{"formula": "4H-SiC", "sg": "P63mc", "case": "started as P63mc", "xc": "DFT-PBE", "relative total energy (P3m1 phase taken as zero) [meV per atom]": -0.77}